Compound  Symmetry  Functional  Result
Sc$_{2}$MnRu$_{5}$B$_{2}$  P4/mbm  r²SCAN  plasma frequency 3.60 eV; RMS Fermi velocity 3.24 ×10⁵ m/s; ρλ 13.9 ×10⁻¹⁶ Ω m²; plasma frequency along the direction where it is lowest 2.65 eV; largest principal value of ω$_{p}$ 4.99 eV; product of resistivity and electron mean free path along the most favourable axis 8.05 ×10⁻¹⁶ Ω m²
Cs$_{3}$FeBr$_{5}$  I4/mcm  HSE06  calculated bandgap 3.50 eV